{"formula": "KRhSe2", "sg": "R-3m", "xc": "MACE-MPA-0 (machine-learned potential)", "lowest zone-center optical phonon frequency (negative if imaginary) [cm-1]": 96.79}